compound  case  theory  remark  result
Ge–O bond cleavage in Ge(OGeH₃)(OH)₂-OGeH₃ (a cluster model of GeO₂) by HF together with H₃O⁺ in aqueous solution  3 additional explicit water molecules, 1 M preassociated etchant, associative pathway  PBE0-D3(BJ)/SMD//B3LYP-D4  this method missed its lab check  ΔGRC relative to isolated reactants (T = 25 °C) 11.5 kJ mol⁻¹; ΔG‡(TS1) vs. separated reactants (Ge–F formation + H transfer, 25 °C) 33.7 kJ mol⁻¹; Gibbs energy change from the separated reactants to the first intermediate (adduct) at 25 °C 8.4 kJ mol⁻¹; Gibbs free energy of the second intermediate (adduct) relative to the separated reactants at 25 °C 6.5 kJ mol⁻¹; Gibbs free energy change ΔG on going from the separated reactants to the second TS (Ge–O scission) at 25 °C 15.0 kJ mol⁻¹; ΔG of the product complex vs. separated reactants (25 °C) 5.0 kJ mol⁻¹
Ta–O bond cleavage in TaO(OH)₂-OTaO(OH)₂ (a cluster model of Ta₂O₅) by OH⁻ in aqueous solution  reactants plus 4 explicit H2O, etchant conc. 1 M, hydrolysis route  ωB97M-V/SMD//B3LYP-D4  this method missed its lab check; includes the metal's uptake of water; the metal may hold too few waters; forms with a further bridge, which can be much lower, were left out  ΔGRC relative to isolated reactants (T = 25 °C) -151.1 kJ mol⁻¹; ΔG(separated reactants → TS) at 25 °C for Ta–O rupture -94.4 kJ mol⁻¹; ΔG of the product complex vs. separated reactants (25 °C) -118.3 kJ mol⁻¹
Si-H cleavage, Si(CH₃)₃-H cluster for H-rich SiC or SiCO, HF₂⁻, aqueous  with 3 extra water molecules treated explicitly, 1 mol L⁻¹ etchant, direct pathway involving no adduct  LC-ωPBE-D3(BJ)/SMD//B3LYP-D4  this method missed its lab check  ΔGRC relative to isolated reactants (T = 25 °C) 26.8 kJ mol⁻¹; activation free energy ΔG‡ for Si–H scission with Si–F bond formation and H transfer at 25 °C (referenced to infinitely separated reactants) 104.4 kJ mol⁻¹; ΔG of the product complex vs. separated reactants (25 °C) -50.3 kJ mol⁻¹
Ge-H oxidation of GeH₃-H by H₂SO₅(aq)  1 mol dm⁻³ preassociated etchant, 3 further water molecules treated explicitly, oxidation in one elementary step  ωB97M-V/C-PCM//B3LYP-D4  this method missed its lab check  ΔGRC relative to isolated reactants (T = 25 °C) 35.3 kJ mol⁻¹; ΔG of the product complex vs. separated reactants (25 °C) -360.0 kJ mol⁻¹
Si–Br bond-breaking reaction of Si(SiH₃)₃–Br, a cluster model for Si following halogen-based etching, with OH⁻(aq)  no additional explicit waters, 1 M etchant, direct pathway without adduct formation  LC-ωPBE-D3(BJ)/SMD//B3LYP-D4  this method missed its lab check; with so few waters the separated reactants lie too high, so the etchant seems too reactive  ΔGRC relative to isolated reactants (T = 25 °C) 19.3 kJ mol⁻¹; ΔG of the product complex vs. separated reactants (25 °C) -129.8 kJ mol⁻¹
H₃O⁺-assisted hydrolysis of Cd(OH)(H₂O)₂–TeH (a cluster mimicking CdTe) at the Cd–Te bond in water  reactants plus 3 explicit H2O, etchant conc. 1 M, hydrolysis route  ωB97M-V/SMD//B3LYP-D4  this method missed its lab check; a structure keeps a stray imaginary mode; includes the metal's uptake of water; the metal may hold too few waters  ΔGRC relative to isolated reactants (T = 25 °C) -48.0 kJ mol⁻¹; free-energy barrier from the separated reactants for Cd–O bond formation and Cd–Te bond cleavage at 25 °C -1.4 kJ mol⁻¹; ΔG of the product complex vs. separated reactants (25 °C) -14.2 kJ mol⁻¹
Ge–O bond cleavage in Ge(OGeH₃)₂(OH)-OGeH₃ (a cluster model of GeO₂) by HF together with H₃O⁺ in aqueous solution  3 additional explicit water molecules, 1 M preassociated etchant, associative pathway  r²SCAN-D4/SMD//B3LYP-D4  this method missed its lab check  ΔGRC relative to isolated reactants (T = 25 °C) 7.2 kJ mol⁻¹; G_rel of the 1st TS (Ge–F formation with 2-fold H transfer, 25 °C, separated reactants as reference) 30.9 kJ mol⁻¹; ΔG(INT) vs. separated reactants (adduct, 25 °C) -1.3 kJ mol⁻¹; Gibbs free energy change ΔG on going from the separated reactants to the second TS (Ge–O scission) at 25 °C 17.5 kJ mol⁻¹; ΔG of the product complex vs. separated reactants (25 °C) 6.1 kJ mol⁻¹
the aqueous cleavage of the Ti-O bond of Ti(OH)F2-OTi(OH)3 (a cluster model of TiO2) by OH⁻  3 further explicit waters, etchant at 1 mol/L, hydrolysis  ωB97M-V/SMD//B3LYP-D4  this method missed its lab check; includes the metal's uptake of water; the metal may hold too few waters; forms with a further bridge, which can be much lower, were left out  ΔGRC relative to isolated reactants (T = 25 °C) -74.6 kJ mol⁻¹; ΔG(separated reactants → TS) at 25 °C for Ti–O rupture -37.3 kJ mol⁻¹; ΔG of the product complex vs. separated reactants (25 °C) -48.6 kJ mol⁻¹
the aqueous cleavage of the Hf-N bond of Hf(OH)3-NHHf(OH)3 (a cluster model of the oxidised surface of a nitride of Hf) by acid hydrolysis with H3O⁺  3 further explicit waters, etchant at 1 mol/L, hydrolysis  LC-ωPBE-D3(BJ)/SMD//B3LYP-D4  this method missed its lab check; includes the metal's uptake of water; the metal may hold too few waters; forms with a further bridge, which can be much lower, were left out  ΔGRC relative to isolated reactants (T = 25 °C) -196.7 kJ mol⁻¹
aqueous cleavage of the Si-O bond of Si(C₂H₅)(CH₃)₂-OSiH₃ (a cluster model of a silylated oxide or low-k film) by HF with H₃O⁺  adduct-free direct pathway, 1 M etchant as a preformed complex, 3 added explicit waters  LC-ωPBE-D3(BJ)/SMD//B3LYP-D4  this method missed its lab check  ΔGRC relative to isolated reactants (T = 25 °C) 27.9 kJ mol⁻¹; ΔG(25 °C) for separated reactants → TS (Si–O cleavage with Si–F formation and 3 H transfers) 84.2 kJ mol⁻¹; ΔG of the product complex vs. separated reactants (25 °C) 13.4 kJ mol⁻¹
aqueous cleavage of the Si-C bond of Si(OH)F2-CH2SiH3 (a cluster model of SiC or SiCO) by water (helped by ethylenediamine)  3 additional explicit H₂O, etchant at 1 mol L⁻¹, associative reaction path  ωB97M-V/SMD//B3LYP-D4  this method missed its lab check  ΔGRC relative to isolated reactants (T = 25 °C) -8.9 kJ mol⁻¹; ΔG‡(TS1) vs. separated reactants (Si–O formation + H transfer, 25 °C) 40.7 kJ mol⁻¹; ΔG(INT) vs. separated reactants (adduct, 25 °C) -13.7 kJ mol⁻¹; relative Gibbs energy of TS2 at 25 °C (Si-C cleavage and 2 H transfers, separated reactants = 0) 117.6 kJ mol⁻¹; ΔG of the product complex vs. separated reactants (25 °C) -88.9 kJ mol⁻¹
Si–H bond of SiH₂(GeH₃)–H, a SiGe cluster model, cleaved by water with H₃PO₄ assisting, in water  with 3 extra water molecules treated explicitly, 1 mol L⁻¹ etchant, direct pathway involving no adduct  ωB97M-V/SMD//B3LYP-D4  this method missed its lab check  ΔGRC relative to isolated reactants (T = 25 °C) 26.3 kJ mol⁻¹; ΔG(separated reactants → TS) at 25 °C for Si–H rupture accompanied by Si–O formation and 4 H transfers 138.1 kJ mol⁻¹; ΔG of the product complex vs. separated reactants (25 °C) -24.8 kJ mol⁻¹
aqueous cleavage of the Si-Ge bond of SiH2-Ge on an edge of a ten-atom cage cut from silicon and capped with H, as on a (100) face, with Si elsewhere (a cluster model of SiGe) by OH⁻  with 3 extra water molecules treated explicitly, 1 mol L⁻¹ etchant, direct pathway involving no adduct  ωB97M-V/SMD//B3LYP-D4  this method missed its lab check  ΔGRC relative to isolated reactants (T = 25 °C) 31.1 kJ mol⁻¹; TS1 Gibbs energy at 25 °C referenced to the separated reactants (silicon–oxygen bond formation, silicon–germanium bond cleavage and hydrogen transfer) 52.2 kJ mol⁻¹; Gibbs free energy change from the separated reactants to the bond-cleaved intermediate bearing a new group on the central atom at 25 °C -4.1 kJ mol⁻¹; Gibbs free energy of the second transition state (H transfer) relative to the separated reactants at 25 °C 21.8 kJ mol⁻¹; ΔG of the product complex vs. separated reactants (25 °C) -34.6 kJ mol⁻¹
Ti–O bond cleavage in Ti(OH)₃-OTi(OH)₃ (a cluster model of TiO₂) by OH⁻ in aqueous solution  reactants plus 6 explicit H2O, etchant conc. 1 M, hydrolysis route  LC-ωPBE-D3(BJ)/SMD//B3LYP-D4  this method missed its lab check; includes the metal's uptake of water; the metal may hold too few waters; forms with a further bridge, which can be much lower, were left out  ΔGRC relative to isolated reactants (T = 25 °C) -48.2 kJ mol⁻¹; ΔG(separated reactants → TS) at 25 °C for Ti–O rupture -9.7 kJ mol⁻¹; ΔG of the product complex vs. separated reactants (25 °C) -22.9 kJ mol⁻¹
aqueous cleavage of the B-O bond of [B(OH)F2-OSiH3]⁻ (a cluster model of borosilicate glass) by HF with H3O⁺  +3 explicit H2O, [etchant] = 1 mol/L, preassociated, dissociative  DLPNO-CCSD(T)/CBS//B3LYP-D4 plus ωB97M-V/SMD solvation  this method missed its lab check  ΔGRC relative to isolated reactants (T = 25 °C) -16.8 kJ mol⁻¹; ΔG of the product complex vs. separated reactants (25 °C) -33.6 kJ mol⁻¹
the aqueous cleavage of the Si-O bond of Si(OH)3-OH by F⁻  4 further explicit waters, etchant at 1 mol/L, associative path  r²SCAN-D4/SMD//B3LYP-D4  this method missed its lab check  ΔGRC relative to isolated reactants (T = 25 °C) -3.9 kJ mol⁻¹; Gibbs free energy of the first transition state (Si-F bond formation) relative to the separated reactants at 25 °C 29.8 kJ mol⁻¹; ΔG(INT) vs. separated reactants (adduct, 25 °C) 19.9 kJ mol⁻¹; G_rel of transition state 2 (H transfer and Si–O bond rupture, 25 °C, zero at the isolated reactants) 57.0 kJ mol⁻¹; ΔG of the product complex vs. separated reactants (25 °C) 12.3 kJ mol⁻¹
cleavage of the Si-H bond of SiH-H by NH₂O⁻ in aqueous solution, at an edge of a ten-atom cage cut from bulk Si and H-terminated to mimic a (100) face  3 additional explicit H₂O, etchant at 1 mol L⁻¹, associative reaction path  r²SCAN-D4/SMD//B3LYP-D4  this method missed its lab check  ΔGRC relative to isolated reactants (T = 25 °C) 22.8 kJ mol⁻¹; ΔG(INT) vs. separated reactants (adduct, 25 °C) 4.2 kJ mol⁻¹; G(TS2) − G(separated reactants) for the Si–H bond-breaking and H-transfer step at 25 °C 59.3 kJ mol⁻¹; ΔG of the product complex vs. separated reactants (25 °C) -55.0 kJ mol⁻¹
H₂O₂-mediated scission of Ge-O in Ge(OH)₃-OH, in water, with H₂O₂ keeping its O-O bond  3 additional explicit H₂O, etchant at 1 mol L⁻¹, associative reaction path  r²SCAN-D4/SMD//B3LYP-D4  this method missed its lab check  ΔGRC relative to isolated reactants (T = 25 °C) 13.2 kJ mol⁻¹; relative free energy ΔG of the adduct INT3 at 25 °C with the separated reactants as reference 28.2 kJ mol⁻¹
the aqueous cleavage of the Si-O bond of Si(OH)3-OH by water  no further explicit waters, etchant at 1 mol/L, associative path  ωB97M-V/SMD//B3LYP-D4  this method missed its lab check  ΔGRC relative to isolated reactants (T = 25 °C) 6.0 kJ mol⁻¹; Gibbs free energy of the first transition state (Si-O bond formation) relative to the separated reactants at 25 °C 105.2 kJ mol⁻¹; ΔG(INT) vs. separated reactants (adduct, 25 °C) 100.8 kJ mol⁻¹; G_rel of transition state 2 (H transfer and Si–O bond rupture, 25 °C, zero at the isolated reactants) 139.6 kJ mol⁻¹; ΔG of the product complex vs. separated reactants (25 °C) 7.3 kJ mol⁻¹
aqueous cleavage of the Si-H bond of SiH(CH3)2-H (a cluster model of hydrogen-rich SiC or SiCO) by HF  with 3 extra water molecules treated explicitly, 1 mol L⁻¹ etchant, direct pathway involving no adduct  r²SCAN-D4/SMD//B3LYP-D4  this method missed its lab check  ΔGRC relative to isolated reactants (T = 25 °C) 30.4 kJ mol⁻¹; ΔG(separated reactants → TS) at 25 °C for Si–H rupture accompanied by Si–F formation and 4 H transfers 95.6 kJ mol⁻¹; ΔG of the product complex vs. separated reactants (25 °C) -61.7 kJ mol⁻¹
aqueous-phase scission of the tungsten–oxygen bond in WO₂(OH)-OWO₂OH (a molecular model for WO₃) by H₃PO₄  with 1 additional explicit H₂O, etchant 1 mol/L, path beginning with the incoming ligand binding to the metal  LC-ωPBE-D3(BJ)/SMD//B3LYP-D4  this method missed its lab check; includes the metal's uptake of water; the metal may hold too few waters; forms with a further bridge, which can be much lower, were left out  ΔGRC relative to isolated reactants (T = 25 °C) -14.6 kJ mol⁻¹; Gibbs free energy of the first transition state (W-O bond formation) relative to the separated reactants at 25 °C -13.6 kJ mol⁻¹; Gibbs energy change at 25 °C from the separated reactants to the first intermediate (bond uncleaved, metal bearing a new group other than water) -35.0 kJ mol⁻¹; G_rel(TS2) at 25 °C (W–O bond making, isolated reactants = 0) -18.6 kJ mol⁻¹; free energy of intermediate 2, with the bond unbroken and a new non-aqua ligand on the metal centre, relative to the isolated reactants at 25 °C -24.5 kJ mol⁻¹; Gibbs free energy of TS3 (W-O bond cleavage) relative to the separated reactants at 25 °C 3.3 kJ mol⁻¹
aqueous Si–C bond cleavage in the low-k SiCOH model cluster Si(OSiH₃)(OH)₂–CH₃ by H2O with the assistance of ethylenediamine  3 additional explicit H₂O, etchant at 1 mol L⁻¹, associative reaction path  ωB97M-V/SMD//B3LYP-D4  this method missed its lab check  ΔGRC relative to isolated reactants (T = 25 °C) 6.2 kJ mol⁻¹; ΔG‡(TS1) vs. separated reactants (Si–O formation + H transfer, 25 °C) 61.9 kJ mol⁻¹; ΔG(INT) vs. separated reactants (adduct, 25 °C) 48.2 kJ mol⁻¹; Gibbs free energy change ΔG on going from the separated reactants to the second TS (Si–C scission and hydrogen transfer) at 25 °C 147.9 kJ mol⁻¹; ΔG of the product complex vs. separated reactants (25 °C) -84.2 kJ mol⁻¹
aqueous cleavage of the Ge-O bond of GeH2(GeH3)-OH (a cluster model of germanium) by water  in neat water with 3 additional explicit waters, associative route  r²SCAN-D4/SMD//B3LYP-D4  this method missed its lab check  ΔGRC relative to isolated reactants (T = 25 °C) 11.1 kJ mol⁻¹; ΔG(INT) vs. separated reactants (adduct, 25 °C) 89.9 kJ mol⁻¹; ΔG of the product complex vs. separated reactants (25 °C) 13.4 kJ mol⁻¹
F⁻-mediated splitting of Sc(OH)₂(H₂O)-OSc(OH)₂(H₂O) (Sc₂O₃ model cluster) at its Sc–O bond under aqueous conditions  explicit solvation by 3 further H2O, 1 mol dm⁻³ etchant, mechanism in which the metal first coordinates the new ligand  ωB97M-V/SMD//B3LYP-D4  this method missed its lab check; includes the metal's uptake of water; the metal may hold too few waters; forms with a further bridge, which can be much lower, were left out  ΔGRC relative to isolated reactants (T = 25 °C) -54.7 kJ mol⁻¹; Gibbs free energy of the first transition state (Sc-F bond formation) relative to the separated reactants at 25 °C -32.9 kJ mol⁻¹; G_rel of transition state 2 (H transfer and Sc–O bond rupture, 25 °C, zero at the isolated reactants) -51.0 kJ mol⁻¹; ΔG of the product complex vs. separated reactants (25 °C) -58.3 kJ mol⁻¹